Computed values

[r2SCAN+rVV10] MgCN2(01-12) (R-3m) with a Ca(111) (Fm-3m) overlayer (remark: this method failed a lab check: work of separation): ideal work of separation = 0.537 J/m^2
[r2SCAN with HSE06 band edges] Rh2Si contact on GaP(001) (remark: this method failed a lab check: a barrier's change between two contacts on one III–V crystal; this method failed a lab check: a barrier's change between two nitrides or other such compounds on Si or Ge): barrier height ΦBn = 1.24 eV, barrier height ΦBp = 0.999 eV
[r2SCAN+rVV10] SrZn2P2(10-11) (P-3m1) with a WC(10-10) (P-6m2) overlayer (remark: this method failed a lab check: work of separation): ideal work of separation = 0.969 J/m^2
[r2SCAN+rVV10 with HSE06 band edges] Ge(100) (Fd-3m)/Mg3NF3(100) (Pm-3m) stack: band offset VBM(Ge) − VBM(Mg3NF3) = 3.75 eV, band offset CBM(Ge) − CBM(Mg3NF3) = -1.06 eV